PBEsol on r²SCAN geometries run on Mo2N (I41/amd, #141), Ni_i center (remark: not checked against measurements; the host's order may not be its lowest; the perfect host can distort, which makes this less sure; a lower, rearranged form of the interstitial may be missing) finished: dissolution energy of Ni, referenced to bulk Ni = 2.26 eV
DD-PBE0 on r²SCAN geometries run on an extra Mo atom in amorphous SiO2, charge +2, Fermi level at mid-gap, mean over cells' lowest sites (remark: not checked against measurements; a learned potential made the glass) finished: E_sol (ref. free Mo atom) = -1.69 eV
RPBE on r²SCAN geometries run on interstitially incorporated La in amorphous Ti37Al27C36, relaxed from the largest voids, mean over sites (remark: not checked against measurements; a learned potential made the glass) finished: E_sol (ref. bulk La) = 0.39 eV
PBE0-D3(BJ) on r²SCAN+rVV10 geometries run on amorphous SiO2 (densified), one CH4 molecule, at one cell's lowest site, centred 2.45 Å from the nearest atom of the undisturbed glass, closest contact H to O 2.18 Å (remark: not checked against measurements; the glass is a bond-switching model) finished: E_sol (vs. free gas, < 0 if bound) = 0.42 eV
PBEsol on r²SCAN geometries run on interstitially incorporated Ru in amorphous Hf2Si2O5N2, charge +2, Fermi level at mid-gap, mean over cells' lowest sites (remark: not checked against measurements; a learned potential made the glass; this method may prefer other sites) finished: E_sol (ref. bulk Ru) = 3.30 eV, E_sol (ref. free Ru atom) = -4.47 eV
PBE0-D3(BJ) on r²SCAN+rVV10 geometries run on methylated silica glass (SiCOH) with equal numbers of methyl groups and Si atoms (simulation cell Si22C22O33H66), one CH4 molecule, at one cell's lowest site, centred 2.81 Å from the nearest atom of the undisturbed glass, closest contact H to H 2.43 Å (remark: not checked against measurements; the glass is a bond-switching model) finished: E_sol (vs. free gas, < 0 if bound) = -0.30 eV
r²SCAN run on Ti2N (P42/mnm, #136), H trapped at a vacancy of N, H next to 6 Ti, including the vacancy's formation, H taken from H2 gas, removed N referred to the pure element (remark: not checked against measurements) finished: dissolution energy neglecting zero-point vibrations = 3.66 eV, heat of solution with zero-point correction = 3.69 eV
PBEsol on r²SCAN geometries run on interstitially incorporated Cu in amorphous Y2Si2O7, charge -1, Fermi level at mid-gap, mean over cells' lowest sites (remark: not checked against measurements; a learned potential made the glass; the glass settled further in some cells) finished: E_sol (ref. bulk Cu) = 3.17 eV, E_sol (ref. free Cu atom) = -0.91 eV
PBEsol on r²SCAN geometries run on ZrN (Fm-3m, #225), W_i center (remark: not checked against measurements) finished: dissolution energy of W, referenced to bulk W = 10.77 eV
RPBE on rescaled r²SCAN geometries run on RhSi (Pnma, #62), N_i center, most stable site, N next to 3 Si and 1 Rh, N taken from NH3 with release of H2 (remark: not checked against measurements) finished: dissolution energy neglecting zero-point vibrations = 3.18 eV, heat of solution with the ZPE correction calculated in r2SCAN = 2.79 eV
PBEsol on r²SCAN geometries run on interstitially incorporated Ru in amorphous Ni50Ta50, relaxed from the largest voids, mean over sites (remark: not checked against measurements; a learned potential made the glass) finished: E_sol (ref. bulk Ru) = 0.28 eV, solution energy at the saddle point of the lowest-barrier hop, relative to bulk Ru = 1.66 eV
r²SCAN run on AlRu (Pm-3m, #221), Cu_Al center (remark: not checked against measurements) finished: defect formation energy of dissolved Cu, chemical potentials fixed by bulk Cu and bulk Al = 2.37 eV
r²SCAN+rVV10 run on AlN in non-crystalline form, one Ne atom, at one cell's lowest site, centred 2.47 Å from the nearest atom of the undisturbed glass, closest contact Ne to Al 2.52 Å (remark: not checked against measurements; a learned potential made the glass) finished: E_sol (vs. free gas, < 0 if bound) = 0.39 eV, ZPE correction to E_sol = 0.03 eV
PBEsol on rescaled r²SCAN geometries run on W (Im-3m, #229), P_i center, most stable site, P next to 6 W, P taken from P2 gas (remark: not checked against measurements) finished: dissolution energy neglecting zero-point vibrations = 4.43 eV, heat of solution with the ZPE correction calculated in r2SCAN = 4.49 eV
RPBE on rescaled r²SCAN geometries run on VN (P-6m2, #187), H trapped at a vacancy of N, H next to 6 V and 8 N, including the vacancy's formation, H taken from H2 gas, removed N referred to the pure element (remark: not checked against measurements) finished: dissolution energy neglecting zero-point vibrations = 3.13 eV, heat of solution with the ZPE correction calculated in r2SCAN = 3.17 eV
PBE0-D3(BJ) on r²SCAN+rVV10 geometries run on carbon-doped oxide (SiCOH) with one CH3 for every three Si (amorphous Si30C10O55H30 model), one HCl molecule, at one cell's lowest site, centred 2.85 Å from the nearest atom of the undisturbed glass, closest contact H to O 1.98 Å (remark: not checked against measurements; the glass is a bond-switching model) finished: E_sol (vs. free gas, < 0 if bound) = -0.44 eV
r²SCAN+rVV10 on r²SCAN geometries run on an extra Al atom in organosilicate glass (SiCOH) with one methyl group to three Si, charge +1, Fermi level at mid-gap, mean over cells' lowest sites (remark: not checked against measurements; the glass is a bond-switching model) finished: E_sol (ref. bulk Al) = 0.62 eV, E_sol (ref. free Al atom) = -3.12 eV
r²SCAN run on AlTi2N (P63/mmc, #194), Mo_Ti center (remark: not checked against measurements) finished: defect formation energy of dissolved Mo, chemical potentials fixed by bulk Mo and bulk Ti = 1.65 eV
r²SCAN+rVV10 on rescaled r²SCAN geometries run on AlNi3 (Pm-3m, #221), B trapped at a vacancy of Ni, B next to 5 Ni, including the vacancy's formation, B taken from B2H6 with release of H2, removed Ni referred to the pure element (remark: not checked against measurements; run without spin, though r2SCAN would give the crystal moments) finished: dissolution energy neglecting zero-point vibrations = 0.47 eV, heat of solution with the ZPE correction calculated in r2SCAN = 0.14 eV
PBEsol on r²SCAN geometries run on Ti2CN (I41/amd), Al on C's site, an ordered alloy (remark: not checked against measurements) finished: E_sol(Al), μ_Al = E_bulk(Al), μC = E(diamond) = 6.02 eV
RPBE on r²SCAN geometries run on CoSi2 (Fm-3m, #225), Sn_i center (remark: not checked against measurements; it pushes an atom of Si off its site) finished: dissolution energy of Sn, referenced to bulk Sn = 3.01 eV
r²SCAN run on AlTiN2 (I41/amd, #141), W_Al center, an ordered alloy (remark: not checked against measurements) finished: defect formation energy of dissolved W, chemical potentials fixed by bulk W and bulk Al = 1.74 eV
DD-PBE0 on r²SCAN geometries run on interstitially incorporated Sr in amorphous Si3N4, charge 0, mean over cells' lowest sites (remark: not checked against measurements; a learned potential made the glass; the guest binds to a flaw of the glass in some cells) finished: E_sol (ref. free Sr atom) = -3.22 eV
rev-vdW-DF2 on r²SCAN+rVV10 geometries run on hydrogenated amorphous carbon with 36 atomic percent hydrogen (simulated as C96H54), one Cl2 molecule, at one cell's lowest site, centred 1.5 Å from the nearest atom of the undisturbed glass, closest contact Cl to H 2.18 Å (remark: not checked against measurements; the glass is a bond-switching model; for the intact gas, which may also react with the glass) finished: E_sol (vs. free gas, < 0 if bound) = 1.60 eV
rev-vdW-DF2 on r²SCAN+rVV10 geometries run on SiOCN (amorphous, 11 at% H, model formula Si40O40N18C10H14), one Cl2 molecule, at one cell's lowest site, centred 2.9 Å from the nearest atom of the undisturbed glass, closest contact Cl to N 2.62 Å (remark: not checked against measurements; the glass is a bond-switching model; for the intact gas, which may also react with the glass) finished: E_sol (vs. free gas, < 0 if bound) = -0.81 eV
optB86b-vdW on r²SCAN geometries run on Al3Sc (Pm-3m), In on Al's site (remark: not checked against measurements) finished: defect formation energy of dissolved In, chemical potentials fixed by bulk In and bulk Al = 0.49 eV
RPBE on r²SCAN geometries run on TiSi2 (Fddd, #70), Rh_Ti center, rich limits set by the pure elements or spontaneous vacancies, ignoring other compounds (remark: not checked against measurements) finished: E_sol(Rh), Ti-rich, μ_Rh = E_bulk(Rh) = 0.55 eV, E_sol(Rh), Si-rich, μ_Rh = E_bulk(Rh) = -1.00 eV
rev-vdW-DF2 on r²SCAN+rVV10 geometries run on Si40C44H60 model of a-SiC:H at 42 at% H, one Xe atom, at one cell's lowest site, centred 2.51 Å from the nearest atom of the undisturbed glass, closest contact Xe to H 2.63 Å (remark: not checked against measurements; the glass is a bond-switching model) finished: E_sol (vs. free gas, < 0 if bound) = 0.13 eV
PBEsol on r²SCAN geometries run on extra Bi atom in OSG (SiCOH) with a methyl group on every Si, charge -1, Fermi level at mid-gap, mean over cells' lowest sites (remark: not checked against measurements; the glass is a bond-switching model) finished: E_sol (ref. bulk Bi) = 3.88 eV, E_sol (ref. free Bi atom) = 0.98 eV
rev-vdW-DF2 on r²SCAN+rVV10 geometries run on hydrogen-free a-SiOC containing 9 at.% carbon (Si42C10O64 cell), one CO molecule, at one cell's lowest site, centred 3.07 Å from the nearest atom of the undisturbed glass, closest contact C to O 2.94 Å (remark: not checked against measurements; the glass is a bond-switching model; for the intact gas, which may also react with the glass) finished: E_sol (vs. free gas, < 0 if bound) = -0.30 eV
HSE06 on r²SCAN geometries run on an extra Ni atom in amorphous Si3N4, charge -1, Fermi level at mid-gap, mean over cells' lowest sites (remark: not checked against measurements; a learned potential made the glass; the guest binds to a flaw of the glass in some cells; charge or spin leaves the guest in some cells) finished: E_sol (ref. free Ni atom) = -2.02 eV
PBEsol on r²SCAN geometries run on interstitially incorporated Sn in amorphous WN, relaxed from the largest voids, mean over sites (remark: not checked against measurements; a learned potential made the glass; the glass settled further at some sites) finished: E_sol (ref. bulk Sn) = 1.57 eV